DFT results

r²SCAN+rVV10 run on SbI in C2/m finished: calculated band gap Eg = 1.17 eV
hybrid DFT (HSE06) run on tetragonal CdZnMn2Te4 in I-42m finished: calculated band gap Eg = 2.54 eV
hybrid DFT (HSE06) run on Be2PoTe in P-4m2 finished: calculated band gap Eg = 2.06 eV
DFT (r2SCAN) run on orthorhombic ZrNb7In20 in Cmcm finished: calculated band gap Eg = 0.00 eV
r²SCAN+U run on tetragonal ZnMn3Al8O16 in P-4m2 finished: calculated band gap Eg = 3.49 eV
DFT (r2SCAN) run on Sr7PtTa32O88 in P1, no spin finished: calculated band gap Eg = 2.65 eV
hybrid DFT (HSE06) run on monoclinic AgF3 in P2_1/c finished: calculated band gap Eg = 1.57 eV
HSE06+D3 run on trigonal HfMo3Se8 in P3m1 finished: calculated band gap Eg = 0.00 eV